Calculated properties

[DFT-r2SCAN] GaInAg₂SeTe₃ (P1): enthalpy of formation = -0.39 eV atom⁻¹
[SevenNet-l3i5 (machine-learned potential)] AlTlCu₂Se₂S₂ (P1): enthalpy of formation = -0.48 eV atom⁻¹
[DFT (LDA)] Co₃ZrB (Pm-3m): enthalpy of formation = -0.52 eV atom⁻¹
[DFT-PBEsol] Ta2Ti2CN (P-3m1): enthalpy of formation = -1.02 eV atom⁻¹
[BEEF-vdW] MoNbW₈ (P-1): enthalpy of formation = -0.03 eV atom⁻¹
[DFT-HSE06] W3MoSi8 (P4/mmm) (remark: doubtful: it includes the strain energy of another functional's geometry): enthalpy of formation = -0.42 eV atom⁻¹
[DFT-PBEsol] Al₄Ga₃ZnCa₂ (P-4m2): enthalpy of formation = -0.33 eV atom⁻¹
[DFT-r2SCAN] CaYSn2 (Amm2): enthalpy of formation = -0.77 eV atom⁻¹
[BEEF-vdW] Au₂ZnF₈ (C2/m): enthalpy of formation = -1.46 eV atom⁻¹
[N12] ordered Cd₀.₂₅Hg₀.₇₅Te (P-4m2): enthalpy of formation = -0.21 eV atom⁻¹
[r²SCAN+rVV10] Mg2CuZnO4 (Pmm2): enthalpy of formation = -1.96 eV atom⁻¹
[DFT-PBEsol] Cd₂Sr₂SiGe (P4mm): enthalpy of formation = -0.42 eV atom⁻¹
[vdW-DF2] Mo3Se4Te2 (P-3m1): enthalpy of formation = -0.22 eV atom⁻¹
[DFT (LDA)] ordered Ga₀.₂Al₀.₈P (I-4) (remark: doubtful: it includes the strain energy of another functional's geometry): enthalpy of formation = -0.56 eV atom⁻¹
[PET-MAD-S 1.6 (machine-learned potential)] IrTa₂ (I4/mmm): enthalpy of formation = -0.41 eV atom⁻¹
[DFT-PBEsol] TiTaHfSi₆ (P2): enthalpy of formation = -0.62 eV atom⁻¹
[r²SCAN-L] V₃ZrC₄ (Pm-3m): enthalpy of formation = -0.50 eV atom⁻¹
[OFR2] SnVS₂Se₂ (P-3m1) (remark: doubtful: it includes the strain energy of another functional's geometry): enthalpy of formation = -0.60 eV atom⁻¹
[DFT (LDA)] AlInSSe (Pm) (remark: doubtful: it includes the strain energy of another functional's geometry): enthalpy of formation = -0.65 eV atom⁻¹
[DFT-PBEsol] Zn₂CdCaTe₄ (R3m): enthalpy of formation = -0.57 eV atom⁻¹
[OFR2] IrNi2InB (P4/mmm): enthalpy of formation = -0.21 eV atom⁻¹
[BEEF-vdW] In₄IrPdLa₂ (Amm2): enthalpy of formation = -0.59 eV atom⁻¹
[PET-OMAD-S (machine-learned potential)] Nb₂TaN₃ (Cm): enthalpy of formation = -1.36 eV atom⁻¹
[DFT-r2SCAN] Ni₂Pd₂V (C2/m): enthalpy of formation = -0.12 eV atom⁻¹